Simulation summary

crystal; space group; system; theory; remark; result
VSnS4 (vanadium tin sulfide); P2/m, No. 10; uniaxial strain ∥ [001]: +0.8%; PBE+D3(BJ); -; net spin moment 0.1 μB/atom
Au-Sc-Hg compound AuScHg2; Fm-3m, No. 225; -; DFT (PBE); -; "density of states within about 0.2 eV of the Fermi energy 0.435 states/eV per atom; ⟨vF⟩ 7.050 10⁵ m/s; G_Hill 15.08 GPa; modulus of elasticity (Hill average) 42.78 GPa; elastic stiffness coefficient c11 88.42 GPa; elastic stiffness coefficient c12 86.57 GPa"
TiSi2O6; C222, No. 21; uniaxial strain ∥ [010]: -0.8%; DFT-LDA; -; calculated bandgap energy 4.3 eV
CdZnSSe; P3m1, No. 156; -; DFT (PBEsol); -; "elastic stiffness coefficient c33 111.2 GPa; elastic stiffness coefficient c44 18.09 GPa; Poisson's ratio νH in the Hill approximation 0.345; polycrystalline longitudinal sound velocity 4.250 km/s; transverse wave speed cT in a polycrystalline solid 2.066 km/s; elastic Debye temperature θD 241.0 K"
ZrNiSi4 (zirconium nickel silicide); R-3m, No. 166; -; MACE-MPA-0 (machine-learned potential); -; E_f -0.4 eV/atom
InGaO2 (indium gallium oxide); Pna21, No. 33; -; DFT-LDA; -; calculated direct band gap 1.383 eV
AgAuPd2In8; P422; -; PET-OMat-S (machine-learned potential); -; bulk elastic modulus 58 GPa
InWO3 (indium tungsten oxide); Pm-3m, No. 221; starting from the Pm-3m structure; PW91; doubtful; density of states within about 0.4 eV of the Fermi energy 0.254 states/eV per atom
PbZnSe2; P63mc; -; PET-MAD-S 1.6 (machine-learned potential); -; E_f -0.6 eV/atom
CrFe3O6 (chromium iron oxide); R3, No. 146; -; CHGNet 0.3.0 (machine-learned potential); -; bulk elastic modulus 135 GPa
Ca3GeSe4; Pmmm, No. 47; -; HSE06@PBE; -; calculated direct band gap 1.970 eV
ScBiO2Te; I4mm, No. 107; -1% isotropic strain within the (110) plane; TASK; -; calculated bandgap energy 1.5 eV